Calculated properties

## Ca₃GeO₅ (P4̄3m)
SevenNet-l3i5 (machine-learned potential) results
bulk modulus B: 92 GPa